Calculated properties

orthorhombic Zn3MgNa2K2P4 (space group Fmm2, #42), uniaxial [100] strain of +2% by DFT (LDA) → theoretical E_gap 0.93 eV
tetragonal ordered In0.2Al0.8Sb (space group I-4, #82) by DFT-HSE06 → theoretical E_gap 1.74 eV
FeRu3Al8 (space group Immm) by DFT (LDA) → theoretical E_gap 0.00 eV
trigonal RhLi2O2F (space group P-3m1, #164) by DFT-HSE06 → theoretical E_gap 3.71 eV
orthorhombic Al3As2Sb (space group Imm2, #44) by HISS → theoretical E_gap 1.95 eV
tetragonal Cu8Ag (space group I4/mmm, #139), under biaxial strain of +1.6% in the (001) plane by BEEF-vdW → theoretical E_gap 0.00 eV
2H-MoTe2 (space group P63/mmc), -0.5% uniaxial strain along [0001] by DFT-HSE06 → theoretical E_gap 1.17 eV; vs measured: unstrained MoTe2 (2H, P63/mmc): band gap = 1.0 eV (indirect, bulk)
tetragonal InPtRu2 (space group I4/mmm, #139) by PBEsol+DMFT → theoretical E_gap 0.00 eV
cubic PdFe4Ta (space group F-43m, #216) by HISS → theoretical E_gap 0.00 eV
tetragonal FePt2Ni (space group P4/mmm, #123) by r²SCAN+rVV10 → theoretical E_gap 0.00 eV
rhombohedral AlGeSb (space group R-3m, #166) by DFT-HSE06 → theoretical E_gap 0.00 eV
Sr4SbTe2Cl (space group I4/mmm), -2.4% biaxial strain in the (100) plane by rVV10 → theoretical E_gap 0.86 eV